First-principles data

MoRu2Al in Fm-3m by r²SCAN+rVV10 → heat of formation -0.34 eV per atom
BiSb3Te6, sheet by GGA-PBE → electron effective mass m* 0.09 m_0
cubic LiIn in Pm-3m by PBE+D3(BJ) → DOS within ~0.2 eV of E_F 0.285 states/eV per atom, mean carrier speed at the Fermi energy 12.47 10⁵ m/s
monoclinic ordered NiGe0.125Si0.875 in Pm, uniaxially strained by +3.6% along [001], zero transverse strain by GGA-PBE → ⟨d_NN⟩ 2.315 Å, shortest bond length from Ge to its first coordination sphere 2.373 Å, first-shell Ge bond distance (max.) 2.748 Å
hexagonal La2O3 in P6/mmm, initialized in the P-62m phase by GW (G0W0@PBE) → calculated bandgap 2.60 eV; vs experimental value: La2O3 (P-3m1): band gap = 5.5 eV
orthorhombic CoRhPt2Cu2 in Pmm2 by GGA-PBEsol → DOS within ~0.2 eV of E_F 1.172 states/eV per atom, spin polarisation in the vicinity of the Fermi level -35.98 %, maximum local spin moment 1.866 Bohr magnetons
trigonal VSi2C2Sn in P3m1 by MACE-MPA-0 (machine-learned potential) (remark: without LO-TO splitting) → ω_max(Γ) 759 cm^-1
rock-salt TiC in Fm-3m by WC+SOC → DOS within ~0.2 eV of E_F 0.147 states/eV per atom
orthorhombic HfPtSi2 in Pmma by GGA-PBEsol (remark: doubtful: it includes the strain energy of another functional's geometry) → heat of formation -0.68 eV per atom
La2CrVO6 in R-3 by MACE-MPA-0 (machine-learned potential) (remark: not the ground state) → V/N 12.4 Å³/atom
FeZnC2O6 in P-1 by r²SCAN → maximum local spin moment 3.670 Bohr magnetons
monoclinic ordered Sn0.75Ge0.25O in C2/m, uniaxial [001] strain of +1.5% by rev-vdW-DF2 → lattice parameter along the a axis 5.388 Å, cell parameter along the b axis 5.376 Å, lattice parameter c 19.23 Å, density 5.876 g/cm^3, ⟨d_NN⟩ 2.137 Å, shortest bond length from Ge to its first coordination sphere 1.978 Å
WS2, sheet by HSE06@PBE → calculated bandgap 2.32 eV
Ni6AuHg in P-6m2, +2.25% biaxial strain in the (11-20) plane, other dimensions held by GGA-PBEsol → magnetic moment 0.33 Bohr magnetons per atom
rhombohedral Li2TiWF12 in R-3m, biaxial ε_∥ = +3%, (0001) plane by PET-MAD-S 1.6+D3(BJ) (machine-learned potential) → E_strained − E_unstrained 4.661 meV atom⁻¹, average in-plane stress (tensile positive) 1.585 GPa
VMo2N3 in P-6m2 by AM05+SOC → calculated bandgap 0.00 eV